Computed values

Compound  Space group  System  Theory  Remark  Result
wurtzite gallium nitride  -  W atom occupying a Ga lattice site, charge +3, no free-carrier scattering, 1e20 defects/cm³, averaged over directions  r2SCAN + T-matrix and Boltzmann transport  this method missed its lab check on dopants that give free carriers; the defect's scattering is probably a little low  lattice thermal conductivity reduction at 300 K 63 %; thermal resistivity increment ΔW (300 K) 7.1 m K/kW
zinc-blende AlP  F-43m  As on P's site, neutral, 1e20 defects/cm³  r2SCAN + T-matrix and Boltzmann transport  this method missed its lab check  lattice thermal conductivity reduction at 300 K 41 %; thermal resistivity increment ΔW (300 K) 6.5 m K/kW
w-aluminum nitride  -  O interstitial defect, charge -2, no free-carrier scattering, 1e20 defects/cm³, averaged over directions  PBEsol (partly with r2SCAN force constants) + T-matrix and Boltzmann transport  the same calculation in r2SCAN missed its lab check on dopants that give free carriers; the defect's scattering is probably a little low  lattice thermal conductivity reduction at 300 K 68 %; thermal resistivity increment ΔW (300 K) 6.7 m K/kW
indium gallium zinc oxide  R3m  Na atom occupying a Zn lattice site, ordered model, charge -1, no free-carrier scattering, 1e20 defects/cm³, averaged over directions  PBEsol (partly with r2SCAN force constants) + T-matrix and Boltzmann transport  the same calculation in r2SCAN missed its lab check on dopants that give free carriers; the defect's scattering is probably a little low; the change in the bonds probably reaches beyond the atoms calculated; the real, disordered material conducts heat much less well; probably a little high, from the phonon mesh  lattice thermal conductivity reduction at 300 K 7.7 %; thermal resistivity increment ΔW (300 K) 3.6 m K/kW
beta-Si3N4  P63/m  P on Si's site, charge +1, no free-carrier scattering, 1e20 defects/cm³, averaged over directions  r2SCAN + T-matrix and Boltzmann transport  this method missed its lab check on dopants that give free carriers; the defect's scattering is probably a little low; this method makes the pure crystal's conductivity far too high; a defect's relative effect may be much too large  lattice thermal conductivity reduction at 300 K 8.1 %
gallium antimonide-I  -  Zn atom occupying a Ga lattice site, charge -1, no free-carrier scattering, 1e20 defects/cm³  r2SCAN + T-matrix and Boltzmann transport  this method missed its lab check on dopants that give free carriers; the defect's scattering is probably a little low  lattice thermal conductivity reduction at 300 K 8.8 %; thermal resistivity increment ΔW (300 K) 2.7 m K/kW
diamond cubic silicon  Fd-3m  substitutional F atom, charge +1, F relaxed off the site, no free-carrier scattering, 1e20 defects/cm³  HSE06 (partly with r2SCAN force constants) + T-matrix and Boltzmann transport  the same calculation in r2SCAN missed its lab check on dopants that give free carriers; from a small supercell, whose images affect the defect strongly; rough, as an atom is too loosely held to be harmonic; rough, as it relaxed to another structure than r2SCAN's; that move may be an artifact of one k-point; rough, as its distortion may be an artifact of one k-point  lattice thermal conductivity reduction at 300 K 82 %; thermal resistivity increment ΔW (300 K) 27 m K/kW
diamond-cubic germanium  -  C interstitial defect, charge +1, 1 unpaired electron, no free-carrier scattering, 1e20 defects/cm³  r2SCAN + T-matrix and Boltzmann transport  this method missed its lab check on dopants that give free carriers; leaves out scattering by the defect's spin or reorientation; rough, as its electronic state depends on the k-points  lattice thermal conductivity reduction at 300 K 43 %; thermal resistivity increment ΔW (300 K) 12 m K/kW
4H-SiC  P63mc  Te on C's site, 4H polytype, quasi-cubic (k) C site, neutral, 1e20 defects/cm³, averaged over directions  PBEsol (partly with r2SCAN force constants) + T-matrix and Boltzmann transport  the same calculation in r2SCAN missed its lab check; from a small supercell, whose images affect the defect strongly  lattice thermal conductivity reduction at 300 K 71 %; thermal resistivity increment ΔW (300 K) 5.7 m K/kW
carbon  Fd-3m  substitutional Sc atom, charge -1, no free-carrier scattering, 1e20 defects/cm³  HSE06 (partly with r2SCAN force constants) + T-matrix and Boltzmann transport  the same calculation in r2SCAN missed its lab check on dopants that give free carriers; may not be converged in the phonon mesh; from a small supercell, whose images affect the defect strongly  lattice thermal conductivity reduction at 300 K 81 %; thermal resistivity increment ΔW (300 K) 1.6 m K/kW
alpha-aluminum oxide  R-3c  Cl atom occupying an O lattice site, charge +1, no free-carrier scattering, 1e20 defects/cm³, averaged over directions  PBEsol (partly with r2SCAN force constants) + T-matrix and Boltzmann transport  the same calculation in r2SCAN missed its lab check on dopants that give free carriers; the defect's scattering is probably a little low  lattice thermal conductivity reduction at 300 K 14 %; thermal resistivity increment ΔW (300 K) 4.4 m K/kW
zinc blende gallium arsenide  F-43m  Sr atom occupying a Ga lattice site, charge -1, Sr relaxed off the site, no free-carrier scattering, 1e20 defects/cm³  PBEsol (partly with r2SCAN force constants) + T-matrix and Boltzmann transport  the same calculation in r2SCAN missed its lab check on dopants that give free carriers; the defect's scattering is probably a little low; from a small supercell, whose images affect the defect strongly; rough, as an atom is too loosely held to be harmonic  lattice thermal conductivity reduction at 300 K 63 %; thermal resistivity increment ΔW (300 K) 47 m K/kW
monoclinic hafnia  -  N atom occupying an O lattice site, threefold O site, charge -1, no free-carrier scattering, 1e20 defects/cm³, averaged over directions  PBEsol (partly with r2SCAN force constants) + T-matrix and Boltzmann transport  the same calculation in r2SCAN missed its lab check on dopants that give free carriers; the defect's scattering is probably a little low; the host's anharmonic force constants fit less well than usual  lattice thermal conductivity reduction at 300 K 2.8 %; thermal resistivity increment ΔW (300 K) 2.2 m K/kW
rutile germania  -  Al atom occupying a Ge lattice site, charge -1, no free-carrier scattering, 1e20 defects/cm³, averaged over directions  r2SCAN + T-matrix and Boltzmann transport  this method missed its lab check on dopants that give free carriers; the defect's scattering is probably a little low  lattice thermal conductivity reduction at 300 K 7.0 %; thermal resistivity increment ΔW (300 K) 1.4 m K/kW
beta-gallium(III) oxide  -  F atom occupying an O lattice site, threefold (two octahedral Ga neighbors) O site, charge +1, no free-carrier scattering, 1e20 defects/cm³, averaged over directions  HSE06 (partly with r2SCAN force constants) + T-matrix and Boltzmann transport  the same calculation in r2SCAN missed its lab check on dopants that give free carriers; the defect's scattering is probably a little low; probably a little high, from the phonon mesh  lattice thermal conductivity reduction at 300 K 5.4 %; thermal resistivity increment ΔW (300 K) 3.5 m K/kW
zinc-blende BP  F-43m  Sn on B's site, charge +1, no free-carrier scattering, 1e20 defects/cm³  r2SCAN + T-matrix and Boltzmann transport  this method missed its lab check on dopants that give free carriers  lattice thermal conductivity reduction at 300 K 71 %; thermal resistivity increment ΔW (300 K) 5.2 m K/kW
hexagonal indium nitride  -  Sn atom occupying an In lattice site, charge +1, no free-carrier scattering, 1e20 defects/cm³, averaged over directions  HSE06 (partly with r2SCAN force constants) + T-matrix and Boltzmann transport  the same calculation in r2SCAN missed its lab check on dopants that give free carriers; the defect's scattering is probably a little low  lattice thermal conductivity reduction at 300 K 18 %; thermal resistivity increment ΔW (300 K) 1.7 m K/kW
ZB indium arsenide  -  Sb atom occupying an In lattice site, charge +2, no free-carrier scattering, 1e20 defects/cm³  r2SCAN + T-matrix and Boltzmann transport  this method missed its lab check on dopants that give free carriers; the defect's scattering is probably a little low; the host's gap nearly or wholly closes in this functional  lattice thermal conductivity reduction at 300 K 20 %; thermal resistivity increment ΔW (300 K) 10 m K/kW
magnesium oxide  Fm-3m  As atom occupying an O lattice site, charge +1, 2 unpaired electrons, no free-carrier scattering, 1e20 defects/cm³  r2SCAN + T-matrix and Boltzmann transport  this method missed its lab check on dopants that give free carriers; the defect's scattering is probably a little low; leaves out scattering by the defect's spin or reorientation  lattice thermal conductivity reduction at 300 K 37 %; thermal resistivity increment ΔW (300 K) 11 m K/kW
sphalerite zinc selenide  -  Mg atom occupying a Zn lattice site, neutral, 1e20 defects/cm³  HSE06 (partly with r2SCAN force constants) + T-matrix and Boltzmann transport  the same calculation in r2SCAN missed its lab check  lattice thermal conductivity reduction at 300 K 8.3 %; thermal resistivity increment ΔW (300 K) 5.1 m K/kW
c-boron arsenide  -  Y atom occupying a B lattice site, neutral, Y relaxed off the site, like an interstitial beside a vacancy, 1e20 defects/cm³  r2SCAN + T-matrix and Boltzmann transport  this method missed its lab check  lattice thermal conductivity reduction at 300 K 94 %; thermal resistivity increment ΔW (300 K) 10 m K/kW
cubic indium(III) oxide  -  Zr atom occupying an In lattice site, C2-symmetric In site, charge +1, no free-carrier scattering, 1e20 defects/cm³  HSE06 (partly with r2SCAN force constants) + T-matrix and Boltzmann transport  the same calculation in r2SCAN missed its lab check on dopants that give free carriers; the defect's scattering is probably a little low  lattice thermal conductivity reduction at 300 K 2.2 %; thermal resistivity increment ΔW (300 K) 1.8 m K/kW
monoclinic zirconium dioxide  -  vacancy on O's site, threefold O site, charge +2, no free-carrier scattering, 1e20 defects/cm³, averaged over directions  r2SCAN + T-matrix and Boltzmann transport  this method missed its lab check on dopants that give free carriers; the defect's scattering is probably a little low; the host's anharmonic force constants fit less well than usual; a lower structure may have been missed; this charge state may not be the stable one  lattice thermal conductivity reduction at 300 K 16 %; thermal resistivity increment ΔW (300 K) 18 m K/kW
rutile SnO2  P42/mnm  Fe on Sn's site, charge +1, 3 unpaired electrons, no free-carrier scattering, 1e20 defects/cm³, averaged over directions  r2SCAN + T-matrix and Boltzmann transport  this method missed its lab check on dopants that give free carriers; the defect's scattering is probably a little low; leaves out scattering by the defect's spin or reorientation; the change in the bonds probably reaches beyond the atoms calculated  lattice thermal conductivity reduction at 300 K 20 %; thermal resistivity increment ΔW (300 K) 5.2 m K/kW